DFT results

PBE gives SiAl<sub>2</sub> (P-3m1) a density of states N(E) averaged over approximately E<sub>F</sub> ± 0.2 eV of 0.400 states/eV per atom and an average Fermi velocity of 13.67 10⁵ m/s.
PBE gives the Ta<sub>5</sub>Nb(100) surface (P2/m) (t<sub>film</sub> = 5.7 Å) a density of states N(E) averaged over approximately E<sub>F</sub> ± 0.2 eV of 1.122 states/eV per atom.
vdW-DF gives Ag<sub>3</sub>Zn (Pm-3m) a density of states N(E) averaged over approximately E<sub>F</sub> ± 0.2 eV of 0.277 states/eV per atom and an average Fermi velocity of 12.74 10⁵ m/s.
PBEsol gives the Co<sub>3</sub>Ge<sub>2</sub>(11-20) surface (P-6m2) (t<sub>film</sub> = 5.8 Å) a density of states N(E) averaged over approximately E<sub>F</sub> ± 0.2 eV of 1.109 states/eV per atom, a spin polarisation in the vicinity of the Fermi level of -47.15 % and a maximum spin magnetic moment on a single atom of 1.042 μ_B.